r2SCAN gives CsKWO2F4 (Cm) (+1.5% biaxial strain in the (001) plane) a cell parameter a of 11.09 Å, a unit-cell parameter b of 6.054 Å, a c of 4.945 Å, a mass density of 4.644 g/cm3, a nearest-neighbor distance averaged over all atoms of 2.103 Å and a minimum distance from O to its nearest neighbors of 1.789 Å.
MS1 gives ordered ZrTiSi0.25Ge0.75 (#107) an electronic density of states near the Fermi level (within about 0.4 eV) of 0.794 states/eV per atom.
PET-OMAD-S (machine-learned potential) gives ordered Ge0.2Sn0.8Se0.2Te0.8 (#107) a lowest optical phonon frequency at Γ (imaginary shown as negative) of -71.23 1/cm.
PBEsol predicts that Ge1 Ni6 Si2 (#189) has an E_form of -0.52 eV per atom.
MS1 predicts that Na2PdH6 (Fm-3m) has an E_form of -0.27 eV per atom.
TASK gives Ba2 Ca1 Cl6 (#189) (in the Ba2SrCl6 lattice) a calculated min. direct gap of 6.330 eV.
SevenNet-l3i5+D3(BJ) (machine-learned potential) predicts that Ca4 Nb2 O9 (#176) has an E_form of -2.98 eV per atom.
HSE06 predicts that Ge1 Mo2 (#164) has an E_form of 0.15 eV per atom.
PBEsol predicts that Ca2CoNiIn4 (Amm2) (on the lattice of Ca2NiAuIn4) has a lowest optical phonon frequency at Γ (imaginary shown as negative) of 71.46 1/cm.
PBEsol gives Ba1 O8 Sr2 V2 (#160) a harmonic average of the effective mass of holes over crystal directions of 2.263 mₑ and a frequency of the highest optical mode at Γ in the computed cell of 900.5 1/cm.
Experimentally, S2 Sn1 (CdI2 type, P-3m1) has a smallest direct gap of 2.88 eV (single crystal, forbidden direct transitions, optical absorption). HISS gives S2 Sn1 (#58) a calculated min. direct gap of 1.107 eV.
r2SCAN predicts that SrMgS2O8 (R-3) (-1.5% biaxial strain in the (0001) plane) (remark: without LO-TO splitting) has a highest-frequency Γ mode without LO–TO splitting of 1182 1/cm.
r2SCAN gives Al1 Cd1 Ir2 (#123) (in the Ir2ZnAl lattice) (remark: doubtful) a mean carrier speed at the Fermi energy of 8.822 10⁵ m/s.
HSE06 predicts that Ag1 Au2 In1 (#25) (remark: without LO-TO splitting) has a highest-frequency Γ mode without LO–TO splitting of 142 1/cm.
TPSSh gives In4AlP4Sb (Imm2) a calculated energy band gap of 0.91 eV.
r2SCAN gives In5AlP6 (Pmm2) a mass density of 4.393 g/cm3, a nearest-neighbor distance averaged over all atoms of 2.492 Å, a cell parameter a of 4.123 Å, a unit-cell parameter b of 12.39 Å, a c of 5.825 Å and an average nearest-neighbor distance at the 4-coordinate P site of 2.527 Å.